Simulation summary

tetragonal FeTe (P4/nmm), sheet, 2 layers
functional: rev-vdW-DF2
near-Fermi-level density of states (DOS, window half-width ≈ 0.2 eV): 0.674 states/eV per atom
DOS spin polarization near E_F: 11.11 %
largest local spin magnetic moment μ_spin: 1.992 μ_B

tetragonal LaSi2NbO8 (100) surface (I-4m2, tetragonal), 3.5 Å slab
functional: WC
remark: doubtful: it includes the strain energy of another functional's geometry
surface energy γ: 0.90 J m-2

trigonal HfZrSnSe6 (P312, trigonal), two-dimensional (2D) nanosheet, 1-layer
functional: optB88-vdW
remark: doubtful: it includes the strain energy of another functional's geometry
ΔE_f: -0.91 eV/atom

orthorhombic CaAg (Cmcm, orthorhombic)
functional: DFT-PBEsol
near-Fermi-level density of states (DOS, window half-width ≈ 0.2 eV): 0.584 states/eV per atom
mean carrier speed at the Fermi energy: 5.385 10⁵ m/s